Calculated properties

compound, space group, system, functional, remark, interatomic distance of the most elongated Al-N neighbor pair at 12.5% strain in tension [Å], interatomic distance of the most elongated Al-N neighbor pair at 13.3% strain in tension [Å], interatomic distance of the most elongated Al-N neighbor pair at 13.6% strain in tension [Å]
aluminium nitride, "P63mc, #186", "ordered alloy with O substituting for 1 of 8 N atoms, wurtzite structure, neutral Al8N7O cell (P1 symmetry), tensile loading along [0001] with all other stress components relaxed to zero", r²SCAN, "the cell distorts with no load, and only one orientation of that was followed; a metastable form, as the cell has a lower one with no load", 2.146, 2.174, 2.186